Simulation summary

* reaction AlCpCl2* → AlCl2* + (Cp)* on Al-terminated D023-ZrAl3(110): harmonic transition-state theory on RPBE//rev-vdW-DF2 log10 of the forward rate coefficient in s⁻¹ at 200 °C 9.9, log10 of the forward rate coefficient in s⁻¹ at 300 °C 10.4, log10 of the forward rate coefficient in s⁻¹ at 400 °C 10.8, log10(k_rev/s⁻¹) at 300 °C, per site at unit coverages 8.9, log10 of the reactive uptake coefficient per gas-surface collision at T = 300 °C 0.0
* reaction PtCl2(CO)2* → PtCl2(CO)* + CO* on Si-terminated PtSi(011) (axes b < a < c) precovered with 5.7 Cl per nm², supercell area of 1.58 nm²: harmonic transition-state theory on rev-vdW-DF2 (remark: this method missed its lab check on clean surfaces' barriers; the saddle has no imaginary mode on a rigid slab; the surface itself rearranges; the layer rearranges into a higher form than its reference, and a lower one may exist; may be too fast, as any rise to the separated fragments isn't counted) log10 of the forward rate coefficient in s⁻¹ at 200 °C -0.9, log10 of the forward rate coefficient in s⁻¹ at 300 °C 1.3, log10 of the forward rate coefficient in s⁻¹ at 400 °C 2.8, log10 of the reactive sticking coefficient at 300 °C, neglecting site blocking by the layer -12.3
* the reaction Al(C2H5)3Cl* + TiCpCl2* → Ti(C2H5)CpCl2* + Al(C2H5)2Cl* on Al-terminated Al3Ti(110): harmonic transition-state theory on r2SCAN+rVV10//rev-vdW-DF2 (remark: the same calculation in rev-vdW-DF2 missed its lab check on barriers; may include the slab's own magnetism; only an estimate, as no saddle converged) log₁₀(k1/s⁻¹), forward step, per site with θ = 1 for each adsorbed reactant, T = 200 °C -7.6, log₁₀(k1/s⁻¹), forward step, per site with θ = 1 for each adsorbed reactant, T = 300 °C -4.2, log₁₀(k1/s⁻¹), forward step, per site with θ = 1 for each adsorbed reactant, T = 400 °C -1.8
* reaction Ti(CH3CH(CH3)O)4* → Ti(CH3CH(CH3)O)3* + CH3CH(CH3)O* on Si/Ti-terminated C54-TiSi2(131) (axes a < b < c): harmonic transition-state theory on rev-vdW-DF2 (remark: this method missed its lab check on barriers; the barrier may be too low, as DFT didn't follow the whole path) log10 of the forward rate coefficient in s⁻¹ at 200 °C 11.1, log10 of the forward rate coefficient in s⁻¹ at 300 °C 11.4, log10 of the forward rate coefficient in s⁻¹ at 400 °C 11.6, log10(k_rev/s⁻¹) at 300 °C, per site at unit coverages -2.2, log10 of the reactive uptake coefficient per gas-surface collision at T = 300 °C 0.0